{"formula": "low-cristobalite SiO₂(101) (single-silanol coverage: 4.9 nm⁻²)", "case": "band of the Si-O stretch of OH bonded to Si (mixed with the motion of the slab's own bonds; 5 modes per cell) at the reacting site after the step O-SiMe3* + Al2Me6 → O-Al2Me5* + SiMe4 (earlier: SiMe3(NMe2) binds at O-H and loses NMe2 as HNMe2), in-plane cell area of 1.6 nm²", "xc": "rev-vdW-DF2", "remark": "not checked against measurements; the product may have lower forms", "surface-normal component of the infrared intensity per cell [km/mol]": 120}